Computed values

Ra3Tm2O6 (I4/mmm) by hybrid DFT (HSE06) (remark: 4f levels left out) => theoretical minimum direct energy gap 3.71 eV, theoretical electronic band gap Eg with SOC included 3.72 eV
Nd2MnN3 (Immm) by DFT (r2SCAN) (remark: 4f levels left out) => theoretical minimum direct energy gap 0.25 eV
RbYO2 (R-3m) by DFT (r2SCAN) => theoretical minimum direct energy gap 4.31 eV
Gd4Al4O11 (Pm) by hybrid DFT (HSE06) => theoretical minimum direct energy gap 2.51 eV, theoretical electronic band gap Eg with SOC included 2.23 eV